Calculated properties

interstitial H near the interface of orthorhombic HfO2(100) on amorphous SiO2, 6.1 Å into the orthorhombic HfO2 from interface 2, bonded to 1 O at charge +1, bonded to 2 Hf at charge -1 / HSE06 (remark: one site in one model; the H stays a proton, with its electrons on the stack's own atoms; its depth differs with its charge; this method missed its lab check) / effective Hubbard correlation energy U of the defect at charge 0 -3.20 eV
an N vacancy near the interface of Si3N4 on the polar faces of GaN, 1.8 Å into the amorphous Si3N4 from interface 2, the N face, (000-1), of GaN against Si3N4, at a site bonded to 3 Si / r2SCAN (remark: one site in one model; the same calculation in HSE06 missed its lab check) / effective Hubbard correlation energy U of the defect at charge +2 0.63 eV / effective Hubbard correlation energy U of the defect at charge +1 1.38 eV / effective Hubbard correlation energy U of the defect at charge 0 -1.16 eV
N on O's site near the interface of amorphous Al2O3 on amorphous InGa3Zn2O8, 1.2 Å into the amorphous Al2O3 from interface 1, at a site bonded to 2 Al + 1 Ga / HSE06 (remark: one site in one model; not converged with the cell's size; this method missed its lab check) / effective Hubbard correlation energy U of the defect at charge +1 0.51 eV / effective Hubbard correlation energy U of the defect at charge 0 0.04 eV
molecular O₂ interstitial defect in amorphous GaZnO (Ga/Zn = 1/2), adjacent to a void, where the charge 0 state is a triplet O₂ molecule with one O bound to Zn (2.49 Å) and one bound to no metal / DD-PBE0 (remark: a learned potential made the glass; not checked against measurements, and a related check on crystals missed; one site in one model) / effective U of the defect 0.11 eV